DFT results

InBeLa<sub>3</sub>S<sub>7</sub> in P6<sub>3</sub> by r²SCAN => heat of formation -1.87 eV/atom
Sn<sub>16</sub>Be<sub>15</sub>IrAs<sub>32</sub> in P1 by r²SCAN => heat of formation -0.22 eV/atom